Simulation summary

Formula, Space group, Functional, Bulk modulus [GPa]
hexagonal IrGa₂, "P6̄2m, #189", SevenNet-l3i5 (machine-learned potential), 157
trigonal RuIrPd, "P3m1, #156", PET-OMAD-S (machine-learned potential), 280
MnP-type molybdenum monoarsenide, -, MACE-MPA-0 (machine-learned potential), 195
orthorhombic nickel monoboride, "Pnma, #62", PET-OMat-S (machine-learned potential), 255
tetragonal YFe₂GeP, "I4mm, #107", r²SCAN, 150
orthorhombic Ta₄MoWCo₁₀, "Fmmm, #69", PET-OMat-S (machine-learned potential), 225
monoclinic CsI₂, "C2/m, #12", GGA-PBEsol, 8
ZnCd2In3P3Se3, Cm, GGA-PBEsol, 61